A Si substitutional on Hf neighboring a W substitutional on Hf (Si(Hf)–W(Hf)) in ordered Hf0.5Zr0.5O2 (Pc) (polar orthorhombic phase, Hf and Zr in alternate (001) planes, charge -1, spin 3/2, about C1 symmetry, nucleus: W with 6 O at 2.06 to 2.18 Å, part of the defect and with the most spin) was studied in hybrid DFT (HSE06) (remark: transition-metal guests' couplings missed their lab check; the orbital term is left out, and may be large; the isotropic part lacks core polarization; in a test radical the isotropic part was over 25% off the all-electron value), where its dipolar hyperfine constant T(¹⁸³W) (A∥ = A_iso + 2T) equals 2.54 MHz.

Within hybrid DFT (HSE06), interstitial W in zinc-blende GaAs (F-43m) (charge +3, spin 3/2, about Td symmetry, nucleus: W with 4 Ga at 2.69 to 2.70 Å and 6 As at 2.80 to 2.81 Å, part of the defect and with the most spin) (remark: transition-metal guests' couplings missed their lab check; the orbital term is left out, and may be large; the isotropic part lacks core polarization; in a test radical the isotropic part was over 25% off the all-electron value) is found to have a dipolar hyperfine constant T(¹⁸³W) (A∥ = A_iso + 2T) of 0.00 MHz.

A W substitutional on Hf neighboring an O vacancy (W(Hf)–V(O)) in monoclinic HfO2 (charge +2, spin 1, on the O site with 3 Hf at a mean 2.08 Å, about C1 symmetry, nucleus: W with 6 O at 1.93 to 2.23 Å, part of the defect and with the most spin) was studied in r²SCAN on HSE06 geometries (remark: transition-metal guests' couplings missed their lab check; the orbital term is left out, and may be large; the isotropic part lacks core polarization; in a test radical the isotropic part was over 25% off the all-electron value), where its dipolar hyperfine constant T(¹⁸³W) (A∥ = A_iso + 2T) equals 12.6 MHz.

Within PBEsol on HSE06 geometries, a W substitutional on Zr (W(Zr)) in baddeleyite (ZrO2) (charge +1, spin 1/2, about C1 symmetry, nucleus: W with 7 O at 1.91 to 2.24 Å, part of the defect and with the most spin) (remark: transition-metal guests' couplings missed their lab check; the orbital term is left out, and may be large; the isotropic part lacks core polarization) is found to have a dipolar hyperfine constant T(¹⁸³W) (A∥ = A_iso + 2T) of 33.4 MHz.